First-principles data

According to HSE, the Be_{Al}–Mg_{Al} center in AlN (in its lowest form at each charge) (remark: the pair may not be bound; not checked against measurements) has a change in formation energy at a hydrostatic volume change of -1.5% (charge -2, Fermi level at the valence band top) of 25 meV, a change in formation energy at a hydrostatic volume change of +1.5% (charge -2, Fermi level at the valence band top) of -34 meV, a change in formation energy at -2% biaxial strain in the (001) plane (charge -2, Fermi level at the valence band top) of 434 meV, a change in formation energy at +2% biaxial strain in the (001) plane (charge -2, Fermi level at the valence band top) of -524 meV, a change in formation energy at -1% strain under uniaxial stress along [100] in the most favourable orientation (charge -2, Fermi level at the valence band top) of 87 meV and a change in formation energy at +1% strain under uniaxial stress along [100] in the most favourable orientation (charge -2, Fermi level at the valence band top) of -97 meV.
According to HSE, the C_{O}–Sc_{Hf} center in ZrHfO₄ (Pc) (an ordered alloy, in its lowest form at each charge) (remark: the pair may not be bound; not checked against measurements) has a change in formation energy at a hydrostatic volume change of -1.5% (charge -3, Fermi level at the valence band top) of 228 meV, a change in formation energy at a hydrostatic volume change of +1.5% (charge -3, Fermi level at the valence band top) of -210 meV, a change in formation energy at -2% biaxial strain in the (001) plane (charge -3, Fermi level at the valence band top) of 280 meV, a change in formation energy at +2% biaxial strain in the (001) plane (charge -3, Fermi level at the valence band top) of -278 meV, a change in formation energy at -1% strain under uniaxial stress along [100] (charge -3, Fermi level at the valence band top) of -29 meV and a change in formation energy at +1% strain under uniaxial stress along [100] (charge -3, Fermi level at the valence band top) of 24 meV.
According to HSE, the In_{Si}–Crᵢ center in Si (in its lowest form at each charge) has a change in formation energy at a hydrostatic volume change of -1.5% (charge 0) of 177 meV, a change in formation energy at a hydrostatic volume change of +1.5% (charge 0) of -173 meV, a change in formation energy at -2% biaxial strain in the (001) plane in the most favourable orientation (charge 0) of 288 meV, a change in formation energy at +2% biaxial strain in the (001) plane in the most favourable orientation (charge 0) of -297 meV, a change in formation energy at -1% strain under uniaxial stress along [110] in the most favourable orientation (charge 0) of 57 meV and a change in formation energy at +1% strain under uniaxial stress along [110] in the most favourable orientation (charge 0) of -79 meV.
At the HSE level, the Te_{As}–V_{As} center in AlAs (in its lowest form at each charge) (remark: not checked against measurements) shows a change in formation energy at a hydrostatic volume change of -1.5% (charge 0) of -103 meV, a change in formation energy at a hydrostatic volume change of +1.5% (charge 0) of 86 meV, a change in formation energy at -2% biaxial strain in the (001) plane in the most favourable orientation (charge 0) of -523 meV, a change in formation energy at +2% biaxial strain in the (001) plane in the most favourable orientation (charge 0) of -49 meV, a change in formation energy at -1% strain under uniaxial stress along [110] in the most favourable orientation (charge 0) of -133 meV and a change in formation energy at +1% strain under uniaxial stress along [110] in the most favourable orientation (charge 0) of -29 meV.
At the HSE level, a bismuth substitutional on aluminum in rhombohedral perovskite AlLaO₃ (charge-state-specific ground-state geometry) (remark: rough, as the host's stress is far from linear; not checked against measurements) shows a change in formation energy at a hydrostatic volume change of -1.5% (charge +2, Fermi level at the valence band top) of 373 meV, a change in formation energy at a hydrostatic volume change of +1.5% (charge +2, Fermi level at the valence band top) of -358 meV, a change in formation energy at +2% biaxial strain in the (001) plane (charge +2, Fermi level at the valence band top) of -598 meV, a change in formation energy at -1% strain under uniaxial stress along [100] (charge +2, Fermi level at the valence band top) of 246 meV and a change in formation energy at +1% strain under uniaxial stress along [100] (charge +2, Fermi level at the valence band top) of -29 meV.
At the HSE level, the Ba_{Hf}–Cuᵢ center in monoclinic HfO₂ (in its lowest form at each charge) (remark: the supercell may bias an open shell's anisotropy; not checked against measurements) shows a change in formation energy at a hydrostatic volume change of -1.5% (charge 0) of 498 meV, a change in formation energy at a hydrostatic volume change of +1.5% (charge 0) of -520 meV, a change in formation energy at +2% biaxial strain in the (001) plane (charge 0) of -990 meV, a change in formation energy at -1% strain under uniaxial stress along [100] (charge 0) of 236 meV and a change in formation energy at +1% strain under uniaxial stress along [100] (charge 0) of -246 meV.
According to HSE, the Ca_{Al}–Hf_{Al} center in alpha-Al₂O₃ (in its lowest form at each charge) (remark: the supercell may bias an open shell's anisotropy; not checked against measurements) has a change in formation energy at a hydrostatic volume change of -1.5% (charge +1, Fermi level at the valence band top) of 557 meV, a change in formation energy at a hydrostatic volume change of +1.5% (charge +1, Fermi level at the valence band top) of -544 meV, a change in formation energy at -2% biaxial strain in the (001) plane (charge +1, Fermi level at the valence band top) of 1378 meV, a change in formation energy at +2% biaxial strain in the (001) plane (charge +1, Fermi level at the valence band top) of -1102 meV, a change in formation energy at -1% strain under uniaxial stress along [100] in the most favourable orientation (charge +1, Fermi level at the valence band top) of 217 meV and a change in formation energy at +1% strain under uniaxial stress along [100] in the most favourable orientation (charge +1, Fermi level at the valence band top) of -228 meV.
According to HSE, the point defect Re_{In} in InP (in its lowest form at each charge) has a change in formation energy at a hydrostatic volume change of -1.5% (charge +2, Fermi level at the valence band top) of -44 meV, a change in formation energy at a hydrostatic volume change of +1.5% (charge +2, Fermi level at the valence band top) of 41 meV, a change in formation energy at -2% biaxial strain in the (001) plane (charge +2, Fermi level at the valence band top) of 82 meV, a change in formation energy at +2% biaxial strain in the (001) plane (charge +2, Fermi level at the valence band top) of 295 meV, a change in formation energy at -1% strain under uniaxial stress along [110] (charge +2, Fermi level at the valence band top) of 88 meV and a change in formation energy at +1% strain under uniaxial stress along [110] (charge +2, Fermi level at the valence band top) of 76 meV.
At the HSE level, the Zn_{Ga}–Hᵢ center in GaP (in its lowest form at each charge) (remark: not checked against measurements) shows a change in formation energy at a hydrostatic volume change of -1.5% (charge 0) of 79 meV, a change in formation energy at a hydrostatic volume change of +1.5% (charge 0) of -78 meV, a change in formation energy at +2% biaxial strain in the (001) plane in the most favourable orientation (charge 0) of -134 meV, a change in formation energy at -1% strain under uniaxial stress along [110] in the most favourable orientation (charge 0) of 20 meV and a change in formation energy at +1% strain under uniaxial stress along [110] in the most favourable orientation (charge 0) of -43 meV.
At the HSE level, the point defect Cl_{Te} in ZnTe (in its lowest form at each charge) (remark: not checked against measurements) shows a change in formation energy at a hydrostatic volume change of -1.5% (charge +1, Fermi level at the valence band top) of 14 meV, a change in formation energy at a hydrostatic volume change of +1.5% (charge +1, Fermi level at the valence band top) of -18 meV, a change in formation energy at -2% biaxial strain in the (001) plane in the most favourable orientation (charge +1, Fermi level at the valence band top) of 64 meV, a change in formation energy at +2% biaxial strain in the (001) plane in the most favourable orientation (charge +1, Fermi level at the valence band top) of 62 meV, a change in formation energy at -1% strain under uniaxial stress along [110] in the most favourable orientation (charge +1, Fermi level at the valence band top) of 41 meV and a change in formation energy at +1% strain under uniaxial stress along [110] in the most favourable orientation (charge +1, Fermi level at the valence band top) of 7 meV.
According to HSE, the Ti_{Si}–Cᵢ center in 4H-SiC (P6₃mc) (in its lowest form at each charge) (remark: not checked against measurements) has a change in formation energy at a hydrostatic volume change of -1.5% (charge -1, Fermi level at the valence band top) of 375 meV, a change in formation energy at a hydrostatic volume change of +1.5% (charge -1, Fermi level at the valence band top) of -366 meV, a change in formation energy at -2% biaxial strain in the (001) plane (charge -1, Fermi level at the valence band top) of 1131 meV, a change in formation energy at +2% biaxial strain in the (001) plane (charge -1, Fermi level at the valence band top) of -1280 meV, a change in formation energy at -1% strain under uniaxial stress along [100] in the most favourable orientation (charge -1, Fermi level at the valence band top) of 38 meV and a change in formation energy at +1% strain under uniaxial stress along [100] in the most favourable orientation (charge -1, Fermi level at the valence band top) of -342 meV.
At the HSE level, the C_{N}–V_{O} center in sinoite (Si₂N₂O) (in its lowest form at each charge) (remark: not checked against measurements) shows a change in formation energy at a hydrostatic volume change of -1.5% (charge -1, Fermi level at the valence band top) of -13 meV, a change in formation energy at a hydrostatic volume change of +1.5% (charge -1, Fermi level at the valence band top) of 19 meV, a change in formation energy at -2% biaxial strain in the (001) plane (charge -1, Fermi level at the valence band top) of -221 meV, a change in formation energy at +2% biaxial strain in the (001) plane (charge -1, Fermi level at the valence band top) of 213 meV, a change in formation energy at -1% strain under uniaxial stress along [100] (charge -1, Fermi level at the valence band top) of -135 meV and a change in formation energy at +1% strain under uniaxial stress along [100] (charge -1, Fermi level at the valence band top) of 120 meV.
At the HSE level, Sb on Y's site in cubic Y2O3 (Ia-3) (in its lowest form at each charge) (remark: not checked against measurements) shows a change in formation energy at a hydrostatic volume change of -1.5% (charge -2, Fermi level at the valence band top) of 201 meV, a change in formation energy at a hydrostatic volume change of +1.5% (charge -2, Fermi level at the valence band top) of -202 meV, a change in formation energy at -2% biaxial strain in the (001) plane in the most favourable orientation (charge -2, Fermi level at the valence band top) of 166 meV, a change in formation energy at +2% biaxial strain in the (001) plane in the most favourable orientation (charge -2, Fermi level at the valence band top) of -440 meV, a change in formation energy at -1% strain under uniaxial stress along [110] in the most favourable orientation (charge -2, Fermi level at the valence band top) of 12 meV and a change in formation energy at +1% strain under uniaxial stress along [110] in the most favourable orientation (charge -2, Fermi level at the valence band top) of -88 meV.
According to HSE, Hf on Ge's site next to a vacancy of O in α-quartz GeO2 (P3121) (in its lowest form at each charge) (remark: the pair may not be bound; not checked against measurements) has a change in formation energy at a hydrostatic volume change of -1.5% (charge 0) of 30 meV, a change in formation energy at a hydrostatic volume change of +1.5% (charge 0) of -33 meV, a change in formation energy at -2% biaxial strain in the (001) plane (charge 0) of 45 meV, a change in formation energy at +2% biaxial strain in the (001) plane (charge 0) of -72 meV, a change in formation energy at -1% strain under uniaxial stress along [100] in the most favourable orientation (charge 0) of -18 meV and a change in formation energy at +1% strain under uniaxial stress along [100] in the most favourable orientation (charge 0) of -33 meV.
At the HSE level, the Cu_{Ga}–Si_{As} center in GaAs (in its lowest form at each charge) (remark: the pair may not be bound) shows a change in formation energy at a hydrostatic volume change of -1.5% (charge -2, Fermi level at the valence band top) of -31 meV, a change in formation energy at a hydrostatic volume change of +1.5% (charge -2, Fermi level at the valence band top) of 26 meV, a change in formation energy at -2% biaxial strain in the (001) plane in the most favourable orientation (charge -2, Fermi level at the valence band top) of -240 meV, a change in formation energy at +2% biaxial strain in the (001) plane in the most favourable orientation (charge -2, Fermi level at the valence band top) of -262 meV, a change in formation energy at -1% strain under uniaxial stress along [110] in the most favourable orientation (charge -2, Fermi level at the valence band top) of -159 meV and a change in formation energy at +1% strain under uniaxial stress along [110] in the most favourable orientation (charge -2, Fermi level at the valence band top) of -81 meV.
At the HSE level, Fe on Ga's site next to Li on Ga's site in β-Ga2O3 (C2/m) (in its lowest form at each charge) (remark: the supercell may bias an open shell's anisotropy; not checked against measurements) shows a change in formation energy at a hydrostatic volume change of -1.5% (charge 0) of -9 meV, a change in formation energy at a hydrostatic volume change of +1.5% (charge 0) of -1 meV, a change in formation energy at -2% biaxial strain in the (001) plane (charge 0) of -72 meV, a change in formation energy at +2% biaxial strain in the (001) plane (charge 0) of 11 meV, a change in formation energy at -1% strain under uniaxial stress along [100] (charge 0) of -28 meV and a change in formation energy at +1% strain under uniaxial stress along [100] (charge 0) of 28 meV.
At the HSE level, the B_{Ga}–Mg_{Ga} center in GaN (in its lowest form at each charge) (remark: not checked against measurements) shows a change in formation energy at a hydrostatic volume change of -1.5% (charge -1, Fermi level at the valence band top) of -199 meV, a change in formation energy at a hydrostatic volume change of +1.5% (charge -1, Fermi level at the valence band top) of 187 meV, a change in formation energy at -2% biaxial strain in the (001) plane (charge -1, Fermi level at the valence band top) of -465 meV, a change in formation energy at +2% biaxial strain in the (001) plane (charge -1, Fermi level at the valence band top) of 241 meV, a change in formation energy at -1% strain under uniaxial stress along [100] in the most favourable orientation (charge -1, Fermi level at the valence band top) of -122 meV and a change in formation energy at +1% strain under uniaxial stress along [100] in the most favourable orientation (charge -1, Fermi level at the valence band top) of 17 meV.
According to HSE, the In_{Sn}–In_{Sn} center in tetragonal rutile SnO₂ (in its lowest form at each charge) (remark: the supercell may bias an open shell's anisotropy; not checked against measurements) has a change in formation energy at a hydrostatic volume change of -1.5% (charge -1, Fermi level at the valence band top) of 196 meV, a change in formation energy at a hydrostatic volume change of +1.5% (charge -1, Fermi level at the valence band top) of -192 meV, a change in formation energy at -2% biaxial strain in the (001) plane (charge -1, Fermi level at the valence band top) of 299 meV, a change in formation energy at +2% biaxial strain in the (001) plane (charge -1, Fermi level at the valence band top) of -269 meV, a change in formation energy at -1% strain under uniaxial stress along [100] in the most favourable orientation (charge -1, Fermi level at the valence band top) of 28 meV and a change in formation energy at +1% strain under uniaxial stress along [100] in the most favourable orientation (charge -1, Fermi level at the valence band top) of -31 meV.
According to HSE, B on Si's site next to Ti on Si's site in β-Si3N4 (P63/m) (in its lowest form at each charge) (remark: not checked against measurements) has a change in formation energy at a hydrostatic volume change of -1.5% (charge -1, Fermi level at the valence band top) of -15 meV, a change in formation energy at a hydrostatic volume change of +1.5% (charge -1, Fermi level at the valence band top) of 8 meV, a change in formation energy at -2% biaxial strain in the (001) plane (charge -1, Fermi level at the valence band top) of -171 meV, a change in formation energy at +2% biaxial strain in the (001) plane (charge -1, Fermi level at the valence band top) of 55 meV, a change in formation energy at -1% strain under uniaxial stress along [100] in the most favourable orientation (charge -1, Fermi level at the valence band top) of -47 meV and a change in formation energy at +1% strain under uniaxial stress along [100] in the most favourable orientation (charge -1, Fermi level at the valence band top) of -34 meV.
According to HSE, P on Si's site next to P on Si's site in ZrSiO4 (I41/amd) (in its lowest form at each charge) (remark: the pair may not be bound; not checked against measurements) has a change in formation energy at a hydrostatic volume change of -1.5% (charge +2, Fermi level at the valence band top) of -55 meV, a change in formation energy at a hydrostatic volume change of +1.5% (charge +2, Fermi level at the valence band top) of 50 meV, a change in formation energy at -2% biaxial strain in the (001) plane (charge +2, Fermi level at the valence band top) of 15 meV, a change in formation energy at +2% biaxial strain in the (001) plane (charge +2, Fermi level at the valence band top) of -59 meV, a change in formation energy at -1% strain under uniaxial stress along [100] in the most favourable orientation (charge +2, Fermi level at the valence band top) of 6 meV and a change in formation energy at +1% strain under uniaxial stress along [100] in the most favourable orientation (charge +2, Fermi level at the valence band top) of -14 meV.
At the HSE level, the Sb_{Ge}–V_{Ge} center in Ge (in its lowest form at each charge) (remark: the spin is unsure) shows a change in formation energy at a hydrostatic volume change of -1.5% (charge -1, Fermi level at the valence band top) of -70 meV, a change in formation energy at a hydrostatic volume change of +1.5% (charge -1, Fermi level at the valence band top) of 52 meV, a change in formation energy at -2% biaxial strain in the (001) plane in the most favourable orientation (charge -1, Fermi level at the valence band top) of -355 meV, a change in formation energy at +2% biaxial strain in the (001) plane in the most favourable orientation (charge -1, Fermi level at the valence band top) of -169 meV, a change in formation energy at -1% strain under uniaxial stress along [110] in the most favourable orientation (charge -1, Fermi level at the valence band top) of -132 meV and a change in formation energy at +1% strain under uniaxial stress along [110] in the most favourable orientation (charge -1, Fermi level at the valence band top) of -53 meV.
According to RPBE, the point defect Ga_{Co} in fcc Co (remark: this method missed its lab check) has a change in formation energy at a hydrostatic volume change of -1.5% of 46 meV, a change in formation energy at a hydrostatic volume change of +1.5% of -45 meV, a change in formation energy at -2% biaxial strain in the (111) plane of 87 meV, a change in formation energy at +2% biaxial strain in the (111) plane of -86 meV, a change in formation energy at -1% strain under uniaxial stress along [100] of 8 meV and a change in formation energy at +1% strain under uniaxial stress along [100] of -9 meV.
At the GGA-PBEsol level, S on Pt's site in Pt (Fm-3m) (remark: this method missed its lab check) shows a change in formation energy at a hydrostatic volume change of -1.5% of 47 meV, a change in formation energy at a hydrostatic volume change of +1.5% of -59 meV, a change in formation energy at +2% biaxial strain in the (111) plane in the most favourable orientation of -105 meV and a change in formation energy at +1% strain under uniaxial stress along [100] in the most favourable orientation of -13 meV.
At the HSE level, F on O's site next to a vacancy of O in wurtzite BeO (P63mc) (in its lowest form at each charge) (remark: not checked against measurements) shows a change in formation energy at a hydrostatic volume change of -1.5% (charge +1, Fermi level at the valence band top) of 0 meV, a change in formation energy at a hydrostatic volume change of +1.5% (charge +1, Fermi level at the valence band top) of -9 meV, a change in formation energy at -2% biaxial strain in the (001) plane (charge +1, Fermi level at the valence band top) of -50 meV, a change in formation energy at +2% biaxial strain in the (001) plane (charge +1, Fermi level at the valence band top) of 74 meV, a change in formation energy at -1% strain under uniaxial stress along [100] in the most favourable orientation (charge +1, Fermi level at the valence band top) of -14 meV and a change in formation energy at +1% strain under uniaxial stress along [100] in the most favourable orientation (charge +1, Fermi level at the valence band top) of 13 meV.